Calculated properties

We ran r2SCAN with spin–orbit coupling on Zn2OSe (I-42d) (remark: The undoped crystal's own electrons and holes change the coefficient by 10 μV/K or more up to 10¹⁸ per cm³ at 900 K, and the second set's often at heavier doping and lower temperature too. Those values hang on the gap, and on giving electrons and holes the same relaxation time. r2SCAN usually makes a gap too narrow. HSE06 gives these bands a gap of 1.80 eV) and found that its undoped Seebeck coefficient α at 900 K (scattering rate ∝ DOS) is -561 μV/K. When TcP₃ (#62) is calculated with r2SCAN with spin–orbit coupling (remark: The undoped crystal's own electrons and holes change the coefficient by 10 μV/K or more up to 10¹⁹ per cm³ at 600 K and up to 10²⁰ at 900 K, and the second set's often at heavier doping and lower temperature too. Those values, of which some even have their sign reversed, hang on the gap, and on giving electrons and holes the same relaxation time. r2SCAN usually makes a gap too narrow. HSE06 gives these bands a gap of 0.90 eV), the undoped Seebeck coefficient α at room temperature (scattering rate ∝ DOS) is 566 μV/K, the undoped Seebeck coefficient α at 600 K (scattering rate ∝ DOS) is 254 μV/K and the undoped Seebeck coefficient α at 900 K (scattering rate ∝ DOS) is 137 μV/K.